DFT results

compound; system; functional; remark; log10(k_rev/s⁻¹) at 300 °C, per site at unit coverages
Si₂H₆* dissociation to SiH₃SiH₂* + H* on N(CH₃)₂/Mo(110) with 4.5 N(CH₃)₂ species/nm²; 1.12 nm² surface supercell; harmonic transition-state theory on r2SCAN+rVV10//rev-vdW-DF2; "the same calculation in rev-vdW-DF2 missed its lab check on clean surfaces' barriers; the layer rearranges into a higher form than its reference, and a lower one may exist; an adsorbed state may be short-lived; the saddle is mainly another motion than the bond's breaking"; -13.1